DFT results

crystal	symmetry	case	functional	remark	electron affinity (EA) [eV]
Mg2CdHgSe4	Cm	(010) surface, 6.4 Å film	r²SCAN	-	3.82
SiSe2	P-4m2, no. 115	free-standing 2D crystal, 3 layers thick	DFT-LDA	-	3.68
Bi2Ti2O7 (bismuth titanium oxide)	C2/m, no. 12	(110) face, 5.6 Å slab	HSE	-	3.99
Mg3S2Se	Cc	(010) surface, 12.2 Å film	HSE	-	2.96
CuSn2GaO4 (copper tin gallium oxide)	C2/m, no. 12	(100) face, 16.9 Å slab	r²SCAN+D3(BJ)-ATM	-	3.36
Tl2MnGeCl6	R-3, no. 148	(10-10) face, 8.3 Å slab	GGA-PBEsol	not the ground state	3.51
La2SnO5 (lanthanum tin oxide)	Pbam, no. 55	(010) face, 9.7 Å slab	HISS	-	1.34
CuGa2AsSe2	Cmc21, no. 36	(010) face, 3.4 Å slab	HSEsol	-	3.38
Cd4ZnTe5 (cadmium zinc telluride)	I-4, no. 82	(100) face, 15.2 Å slab	DFT-LDA	-	4.46
CsScS2 (cesium scandium sulfide)	P63/mmc, no. 194	(11-20) face, 9.6 Å slab	HISS	-	1.45
K2CdGeSe4	-	film with its surfaces parallel to the (100) planes, ca. 8 Å thick, in the ordered crystal's own setting, outermost Se sites occupied by S	HSE	-	3.53
SnZnS2 (tin zinc sulfide)	Cm, no. 8	free-standing 2D crystal, 3 layers thick	rVV10	doubtful	4.51